DFT results

Within r2SCAN+rVV10, Au2VSb [Pmma] is found to have an average volume per atom of 19.0 Å³/atom.